DFT results

optB88-vdW predicts that a neutral hafnium monovacancy (VHf) in HfNbCSn (space group P-3m1, No. 164) (32-atom host supercell) has a N(E) within ~0.4 eV of EF of 0.390 states/eV per atom.
MACE-MPA-0 (machine-learned potential) gives Ca2AuO2Br (space group R-3m, No. 166) a VRH shear modulus G of 22.23 GPa, an E_VRH of 59.06 GPa, a C11 of 93.51 GPa, a C12 of 48.16 GPa, a C13 of 31.60 GPa and a C33 of 107.1 GPa.
HSE gives neutral interstitial hydrogen (H_i) in Pb5ZnS5Te (space group P1, No. 1) (24-atom supercell, referenced to the pure elements) (remark: doubtful: it includes the strain energy of another functional's geometry) an E_f of 1.03 eV.
HSE predicts that substitutional arsenic on the antimony site (AsSb) in Ca3NSb (space group P6_3/mmc, No. 194) (1 out of 6) (remark: doubtful: it includes the strain energy of another functional's geometry) has a substitution energy of 0.29 eV.